Computed values

Compound  Space group  System  Theory  Remark  Result
Ru9Co  P-6m2  -  PET-OMat-S (machine-learned potential)  without LO-TO splitting  highest zone-center phonon frequency 256 cm-1
Ru2Ni4CoCu  C222  using the Ru2Ir4CoCu cell parameters  GGA-PBEsol  -  mean distance to the nearest neighbour 2.611 Å; mean distance from the Ni site to its 12 nearest neighbours 2.648 Å
GaIn3N3As  P3m1  -  r²SCAN  -  elastic constant C44 22.80 GPa; Poisson's ratio (Hill average) 0.347; longitudinal speed of sound in a polycrystal 4.942 km/s; transverse speed of sound in a polycrystal 2.395 km/s; elastic Debye temperature 310.7 K
NiFe3O6  Cmmm  -1.5% uniaxial strain along [001]  GGA-PBEsol  -  net magnetic moment 0.24 μB/atom